Calculated properties

an O vacancy with added F near the interface of monoclinic HfO₂(001) on amorphous SiO₂ (0.7 Å from interface 1, on the monoclinic HfO₂ side) was studied in HSE06 (remark: one site in one model; not checked against measurements), where its passivation reaction energy (negative if exothermic) exchanging atoms with F2 molecules (Fermi level at mid-gap of monoclinic HfO2) equals -4.93 eV and its passivation reaction energy (negative if exothermic) from HF, releasing 1/2 H2 (Fermi level at mid-gap of monoclinic HfO2) equals -2.02 eV.
Within r2SCAN, Ti_Ga at the Ga core of the 90° Shockley partial dislocation in cubic As1 Ga1 (No. 216) (Burgers vector 1/6⟨112⟩, line along ⟨110⟩, glide plane (111), core structure: glide set, with the double-period reconstruction, one defect per 16.0 Å of line) is found to have a nearest-neighbour distance of Ti in the bulk, charge state 0 of 2.51 Å, a net charge on the titanium atom from Löwdin population analysis, for the bulk defect with total charge 0 of 0.92 e, a local magnetic moment of Ti in the bulk host, charge state 0 (Hirshfeld partitioning) of 0.88 μ_B and a V_rel in bulk (charge state 0) of 5.9 Å3.
HCO adsorbed on Ir(211) precovered with 1.6 acac per nm² (1.82 nm² cell, acac: acetylacetonate) was studied in rev-vdW-DF2 (remark: the layer has a lower arrangement that the search missed; the search may have missed a lower arrangement of the layer), where its q_Bader(ads) equals -0.35 e, its adsorption-induced work function shift Δφ equals -0.02 eV and its highest harmonic vibrational frequency of the adsorbate equals 2871 cm^-1.
The band of the antisymmetric deformation of CH3 bonded to Si (mixed with the umbrella of CH3 bonded to N; 6 modes per cell) at the reacting site after the step SiMe3(NMe2) → SiMe3* + NMe2* on clean (111) surface of rhodium (cell covering 1.0 square nanometres) was studied in rev-vdW-DF2 (remark: such values missed their lab check in r2SCAN+rVV10; the product may have lower forms), where its intensity-weighted harmonic frequency ΣI_iω_i/ΣI_i equals 1384 cm^-1.
The etch step HBr(g) → Br (on 2 La) + H (on 1 OH) (HBr splitting its H-Br bond, starting over La and O) on hydroxylated hexagonal La2O3(0001), with 10.0 OH per nm² (computational cell spanning 1.20 nm² in the surface plane) was studied in HSE06-D3(BJ)//r2SCAN+rVV10 (remark: not checked against measurements; the surface has many forms, and lower ones may exist; the surface is metastable, as it has a lower form), where its product energy relative to the separated reactants equals -1.89 eV.
the reaction Al(CH3)3Cl* → Al(CH3)2Cl* + CH3* on Mo(321) was studied in harmonic transition-state theory on rev-vdW-DF2 (remark: this method missed its lab check on barriers; no saddle, as the path falls straight to the products; further bonds break past the saddle), where its log10(kf/s⁻¹) at 200 °C equals 12.3, its log10(kf/s⁻¹) at 300 °C equals 12.2, its log10(kf/s⁻¹) at 400 °C equals 12.2 and its log10(k_rev/s⁻¹) at 300 °C, per site at unit coverages equals -0.1.
Within r2SCAN+rVV10, the reaction CH3* + H* → CH4(g) (recombinative desorption) at neighbouring atoms of two dimers in one row (Ge-CH3 and Ge-H) on otherwise clean Ge(001)-2×1 (2.56 nm² cell) (remark: this method missed its lab check on barriers) is found to have a barrier height of 2.63 eV and a reverse barrier from the adsorbed products of 1.96 eV.
An In atom (bonded to 5 O; 3.69 Å from the defect) at interstitial H (charge -1; as H on metal; nearest metals Zn at 1.9 Å, Ga at 2.0 Å, In at 2.1 Å, In at 3.1 Å and In at 3.1 Å) in a-InGaZnO (In:Ga:Zn = 10:1:1) was studied in r2SCAN (remark: not checked against measurements; a learned potential made the glass; usually not the lowest form at this charge; without the cell's charged background, about 0.2 eV higher per unit of positive charge; with the core hole its sign may differ), where its initial-state In 1s core-level binding energy shift relative to the In average in the defect-free film equals -0.11 eV and its initial-state contribution to the In 1s binding energy shift, referenced to the same atom with no defect present equals -0.04 eV.
Within r2SCAN, Mg at the metal/ceramic-type coincidence boundary joining Ir(111) to the Si-terminated (111) face of 3C-SiC (substituting on the most compressed Ir site, one solute atom per 0.77 nm², matched at 4:3 surface cells, rotated by 30°, SiC strained by 1.9% and 1.9%) (remark: not checked against measurements; an idealized interface, with no sites tried inside the SiC) is found to have a solute segregation energy, referenced to a substitutional site in bulk Ir (negative values favour segregation) of 0.00 eV.
gaseous CoCl(tmeda) (name: chloro(tetramethylethylenediamine)cobalt) was studied in G0W0@ωB97X-D3(BJ)//ωB97X-D3(BJ) (remark: not checked against measurements), where its IE of occupied level 25, numbered from the top with degenerate levels merged equals 15.8 eV, its IE of occupied level 26, numbered from the top with degenerate levels merged equals 16.3 eV, its IE of occupied level 27, numbered from the top with degenerate levels merged equals 16.9 eV, its IE of occupied level 28, numbered from the top with degenerate levels merged equals 17.5 eV, its IE of occupied level 29, numbered from the top with degenerate levels merged equals 19.7 eV and its IE of occupied level 30, numbered from the top with degenerate levels merged equals 20.9 eV.
the reaction Ni(CH2CHCH2)(Cp)* → Ni(CH2CHCH)(Cp)* + H* on Si-terminated NiSi2(111) precovered with 15.6 Ni per nm² (1.15 nm² cell) was studied in harmonic transition-state theory on r2SCAN+rVV10//rev-vdW-DF2 (remark: the same calculation in rev-vdW-DF2 missed its lab check on clean surfaces' barriers; may be too fast, as any rise to the separated fragments isn't counted), where its log10(kf/s⁻¹) at 200 °C equals 2.9, its log10(kf/s⁻¹) at 300 °C equals 4.6, its log10(kf/s⁻¹) at 400 °C equals 5.9 and its log10 γ at 300 °C, γ = reaction probability per gas-surface collision equals 0.0.
An O atom (bonded to 2 In and 1 Ga; 2.66 Å from the defect) at interstitial H (charge -1; as a hydroxyl; nearest metals Zn at 2.4 Å, Ga at 2.6 Å, In at 2.7 Å, In at 2.8 Å and Ga at 3.0 Å) in a-InGaZnO (In:Ga:Zn = 2:3:1) was studied in LAK on r2SCAN geometries (remark: such values missed their lab check; a learned potential made the glass; it may ionize in a larger cell; metals trap two of the electrons, and in HSE06 such forms are almost never as stable as charge +1), where its ¹⁷O quadrupolar coupling constant C_Q equals 4.72 MHz.
Within PBEsol ΔSCF on r2SCAN+rVV10 geometries, a surface Cu atom (bonded to H and 8 Cu, and to Si of the adsorbate; 0.1 Å above the adsorbate-free surface's top heavy atom; one of 2 alike) beside intact adsorbed SiH4 on bare Cu(100) (coverage 0.99 per nm²) (remark: its lab check passed, but had no case like this; at best metastable, as a reacted form is lower) is found to have a Cu 2p3/2 BE (vs. EF, one-point calibration to experiment) of 933.22 eV and a Cu 2p3/2 chemical shift referenced to the substrate's own Cu 2p3/2 line of 0.40 eV.
Mg interstitial in a-HfO₂ (EF = Eg/2 above the VBM) was studied in PBEsol on r2SCAN geometries (remark: not checked against measurements; a learned potential made the glass), where its charge state with the lowest formation energy equals 2 e.
Within harmonic transition-state theory on RPBE//rev-vdW-DF2, the reaction Ti(N(CH3)2)3(Cp)* → Ti(cyclo[CCHCHCHCH])(N(CH3)2)3* + H* on Si-terminated C54-TiSi2(111) (remark: the reactant is unbound in this method, so this means little) is found to have a log10(kf/s⁻¹) at 200 °C of -0.4, a log10(kf/s⁻¹) at 300 °C of 1.9 and a log10(kf/s⁻¹) at 400 °C of 3.5.
gaseous WEtF5 (name: ethylpentafluorotungsten) was studied in binary-encounter-Bethe (BEB) theory on G0W0 levels//ωB97X-D3(BJ) (remark: not checked against measurements), where its 100 eV total electron ionisation (EI) cross-section equals 15.4 Å², its 200 eV total electron ionisation (EI) cross-section equals 13.6 Å², its 500 eV total electron ionisation (EI) cross-section equals 8.75 Å² and its 1000 eV total electron ionisation (EI) cross-section equals 5.50 Å².
An O atom (bonded to 2 In and 1 Ga; 2.30 Å from the defect) at interstitial H (charge -1; as H on metal; nearest metals Ga at 1.7 Å, In at 1.9 Å, Ga at 3.0 Å, In at 3.2 Å and In at 3.4 Å) in amorphous In-Ga-O with In:Ga = 2:1 was studied in r2SCAN (remark: not checked against measurements; a learned potential made the glass; the structure isn't a minimum in HSE06; usually not the lowest form at this charge; without the cell's charged background, about 0.2 eV higher per unit of positive charge; with the core hole its sign may differ), where its initial-state O 1s core-level binding energy shift relative to the O average in the defect-free film equals -0.64 eV and its initial-state contribution to the O 1s binding energy shift, referenced to the same atom with no defect present equals -0.38 eV.
Within rev-vdW-DF2, Re_5 cluster on the clean m-HfO₂(1̄11) surface (lowest-energy structure found, unreacted with the surface) (remark: the same calculation in r2SCAN+rVV10 missed its lab check) is found to have an energy per atom relative to the bulk metal of 2.73 eV and a binding energy per atom relative to free atoms (positive = bound) of 5.35 eV.
the first saddle point along the reaction coordinate for Si–Ge cleavage by HF₂⁻ in water (SiGe modeled as a Si(OH)₃-Ge(SiH₃)₃ cluster) (3 further explicit waters, etchant at 1 mol/L, associative path; at this point: Si-F forms and H transfer) was studied in ωB97M-V/SMD//B3LYP-D4, where its bond order (Wiberg) of the Si–Ge linkage to the departing fragment equals 0.83, its IAO partial charge of the central Si equals 1.60 e, its partial charge on the leaving germanium from intrinsic atomic orbital analysis equals -0.36 e and its Si-F WBO (bond being formed) equals 0.21.
Within r2SCAN, an O atom (bonded to 3 In and 1 Zn at 1.98 to 2.22 Å) in amorphous In-Zn-O with In:Zn = 2:1 (defect-free, melt-quenched sample 8) (remark: such values missed their lab check; a learned potential made the glass) is found to have a ¹⁷O quadrupolar coupling constant C_Q of -2.08 MHz and an EFG asymmetry parameter η of 0.82.
Within HSE06 ΔSCF on r2SCAN geometries, the O atom (of those within 4 Å) whose 1s level changes most at an O vacancy holding two H (charge 0) in InGaZnO₄ in a low-density amorphous state at 5.24 g/cm³ (remark: not checked against measurements; a learned potential made the glass; some sites include a lasting rearrangement of the glass) is found to have an O 1s ⟨ΔEb⟩ over 9 sites (zero at the mean O binding energy of the film without defects) of 0.11 eV, an O 1s core-level shift (CLS) from the mean O 1s BE of the defect-free film, minimum across 9 sites of -0.93 eV, a highest of 9 site-resolved oxygen 1s binding-energy shifts, with the oxygen mean in the defect-free film taken as zero of 0.85 eV and a site-to-site variation (1σ) in the O 1s core-level shift across 9 sites of 0.52 eV.
Within HSE06-D3(BJ)//r2SCAN+rVV10, the ligand transfer F* + AlCl(CH3)2 → Cl* + AlF(CH3)2, which hands Cl to a top Sc atom (originally bonded to 5 F; already with 2 Cl in place of as many F) on ScF₃(100) slab at its fivefold-coordinated site (simulation cell with a 1.62 nm² cross-section parallel to the surface) (remark: r2SCAN+rVV10 missed its lab check on barriers; a lower path may exist; other bonds change too; the barrier may be largely the molecule's release from another site) is found to have an activation barrier relative to the adsorbed state of 1.56 eV, a ΔETS (relative to the separated reactants) of -0.72 eV, a reverse barrier from the adsorbed products of 0.84 eV and an overall activation energy with desorption included, taken as the largest climb from any state to a later one of 1.97 eV.
gaseous CuH(CH3O)Cp was studied in ωB97X-D3(BJ) (remark: a species has a lower, rearranged form), where its magnitude of the dipole moment equals 2.66 D.
Within HSE06 on r2SCAN geometries, a Ga atom (neighbours O at 1.89, 1.91, 1.93 and 2.09 Å; H at 1.62 Å; nearest metal Ga at 3.08 Å; 1.62 Å from the defect) at interstitial H (charge -1; as H on metal; nearest metals Ga at 1.6 Å, Ga at 2.3 Å, Ga at 2.8 Å, Ga at 2.9 Å and Zn at 3.0 Å) in amorphous Ga-Zn oxide (Ga:Zn = 5:1) (remark: such values missed their lab check; a learned potential made the glass; usually not the lowest form at this charge; the sign means little, as η is near 1) is found to have a ⁷¹Ga QCC (C_Q) of 12.6 MHz and an EFG asymmetry parameter η of 0.91.